Formula; Space group; Case; Functional; Remark; Result
BaNi₂PAs; P4mm, No. 99; +0.8% uniaxial strain along [110]; GGA-PBE; -; "electronic DOS in a window of about ±0.2 eV centered on the Fermi energy 0.785 states/eV per atom; spin polarisation in the vicinity of the Fermi level -43.61 %; maximum site-projected spin moment 0.211 μ_B; strain energy 0.210 meV/atom; uniaxial stress (tension positive) 0.475 GPa"
Zr2Sn2SSe7; -; sheet; r2SCAN+rVV10; -; electronic DOS in a window of about ±0.2 eV centered on the Fermi energy 0.131 states/eV per atom
ReVS₂Se₂; P3m1, No. 156; at 1.5 GPa; WC; -; electronic DOS in a window of about ±0.2 eV centered on the Fermi energy 0.813 states/eV per atom
Cr2Fe2C; P4/mmm; -1% uniaxial strain along [001]; LDA; doubtful: the average over energy may be far from the value at the Fermi level itself, and can even change the other way; electronic DOS in a window of about ±0.2 eV centered on the Fermi energy 0.903 states/eV per atom
Rh₃Pt; Imm2, No. 44; -; revTPSS; -; "electronic DOS in a window of about ±0.2 eV centered on the Fermi energy 1.841 states/eV per atom; avg. Fermi velocity vF 3.107 10⁵ m/s"
CoPd₂Au₂Cu; Pm, No. 6; -2% biaxial strain in the (001) plane; GGA-PBEsol; -; "electronic DOS in a window of about ±0.2 eV centered on the Fermi energy 0.964 states/eV per atom; spin polarisation in the vicinity of the Fermi level -61.77 %; maximum site-projected spin moment 1.961 μ_B"
Ru5Pt3; P-6m2; +0.8% biaxial strain in the (0001) plane; SCAN; -; electronic DOS in a window of about ±0.2 eV centered on the Fermi energy 1.077 states/eV per atom
V₃Sb₂; R3̄m, No. 166; -2% biaxial strain in the (0001) plane; GGA-PBEsol; -; electronic DOS in a window of about ±0.2 eV centered on the Fermi energy 0.796 states/eV per atom